According to PBEsol, Cs2AgAs (Cmcm) (+4.5% biaxial strain in the (001) plane, other dimensions held) has a theoretical smallest direct gap of 0.952 eV.
At the TASK level, ordered In$_{0.25}$Al$_{0.75}$P (P3m1) (+4.5% shear strain between [0001] and [1-100]) shows a theoretical smallest direct gap of 2.912 eV.
According to PBE0-1/3, Cd$_{4}$Zn$_{2}$Se$_{3}$STe$_{2}$ (C2) has a theoretical smallest direct gap of 2.496 eV.
According to evGW@r2SCAN, silver hexafluorotantalate (AgTaF$_{6}$) (R$\bar{3}$m) has a theoretical smallest direct gap of 8.656 eV.
At the AM05 level, ordered Ga$_{0.2}$Al$_{0.8}$N (I4/m) (+1.5% uniaxial strain along [001]) shows a theoretical smallest direct gap of 3.687 eV.
At the vdW-DF2 level, chalcostibite-type copper antimony diselenide shows a theoretical smallest direct gap of 0.600 eV.
At the HSE06 level, ZrPdGe (F$\bar{4}$3m) (on the lattice of TiPdGe) shows a theoretical smallest direct gap of 1.769 eV.
At the HSE06 level, Ba5Te3SSe (Cm) shows a theoretical smallest direct gap of 2.709 eV.
At the PBEsol level, Pb2MgSSe2 (Imm2) shows a theoretical smallest direct gap of 1.033 eV.
At the B3LYP level, NaCdP (P63/mmc) shows a theoretical smallest direct gap of 1.283 eV.
According to HISS, ZnIn$_{2}$SnN$_{4}$ (I$\bar{4}$) has a theoretical smallest direct gap of 1.657 eV and a hole mass (harmonic mean over directions) of 0.317 m_e.
At the M06-HF level, AgAlSiS$_{4}$ (I$\bar{4}$) (+1% biaxial strain in the (001) plane, other dimensions held) shows a theoretical smallest direct gap of 9.223 eV.
At the HSEsol level, CsRbGeBr$_{4}$ (I4mm) (+2% biaxial strain in the (110) plane, other dimensions held) shows a theoretical smallest direct gap of 1.771 eV.
At the MS-B86bl level, Ca$_{4}$As$_{2}$HI (R$\bar{3}$m) shows a theoretical smallest direct gap of 2.112 eV.
At the r2SCAN level, ordered Sr$_{0.5}$Ca$_{0.5}$AlSiO$_{4}$F (C2) shows a theoretical smallest direct gap of 6.071 eV.
At the HSE06 level, YSc$_{5}$WO$_{12}$ (P1) (+2% biaxial strain in the (001) plane, other dimensions held) shows a theoretical smallest direct gap of 4.758 eV.